Calculated properties

Q: What does DFT-r2SCAN give for the oxygen 1s core state in inverse spinel dizinc stannate [No. 91] (reference: IrO2, in space group 136)?
A: The core-level binding energy referenced to the VBM is 528.62 eV, the XPS binding energy shift is -1.38 eV, the initial-state BE shift is -2.89 eV and the core-level shift due to final-state effects is 1.51 eV.

Q: What does DFT-HSE06 give for the selenium 3d5/2 core state in ordered ZnTe0.75Se0.25 [No. 215]?
A: The core-level binding energy referenced to the VBM is 53.04 eV.

Task: estimate the DFT-r2SCAN result for the cadmium 3d core state in Cu2CdGeTe4 [No. 121] (reference: cadmium, in space group 194).
Answer: core-level binding energy referenced to the VBM 405.24 eV, XPS binding energy shift 0.04 eV, initial-state BE shift -0.54 eV and core-level shift due to final-state effects 0.58 eV

Q: What does DFT-HSE06 give for the strontium 3d5/2 core state in Ruddlesden-Popper distrontium stannate [No. 139]?
A: The core-level binding energy referenced to the VBM is 129.85 eV.